First-principles data

We ran GW (G0W0 from HSE06) on rutile TiO2 (P42/mnm) and found that its calculated bandgap is 3.58 eV. Experimentally, it has a band gap of 3.0 eV (rutile, bulk).

We ran HSE06 on HfMo2CrN4 (Pm) and found that its maximum atom-resolved spin moment is 2.529 μB.

When a neutral nitrogen monovacancy in Mn3AgN (P-4m2) (pure-element reservoirs, 30-atom supercell) is calculated with PET-OMat-S (machine-learned potential) (remark: doubtful), the defect formation enthalpy ΔH_f is 2.30 eV.

When the (110) surface of MgNi2Al (Fm-3m) (8.3 Å film) is calculated with HSE06, the calculated bandgap is 0.00 eV.

We ran LDA on CaCuO2 (Cmmm) and found that its N(E) within ~0.4 eV of E_F is 0.367 states/eV per atom.

When W4Mo (I4/m) is calculated with LDA, the N(E) within ~0.4 eV of E_F is 0.551 states/eV per atom.

When a substitutional tellurium impurity at the antimony site (next to 5 In and 1 Sb) in In3AsSb2 (C2/m) (1 of 8 replaced) is calculated with PBEsol, the N(E) within ~0.4 eV of E_F is 0.368 states/eV per atom.

When a substitutional cobalt impurity at the iron site in Hf2FeIn (P4/mmm) (25% Co doping) is calculated with PBEsol (remark: doubtful), the net spin magnetization integrated over the cell is 1.285 μB.